[HSE06 hybrid DFT] MoSn4S10 (space group C2/m), sheet, 1 layer (remark: doubtful: it includes the strain energy of another functional's geometry): formation enthalpy = -0.4 eV atom⁻¹
[r2SCAN meta-GGA] zinc-blende aluminum arsenide(110) surface (space group F-43m), film thickness 10.0 Å: ionization potential = 5.6 eV [measured: AlAs (F-43m): ionisation energy 6 eV]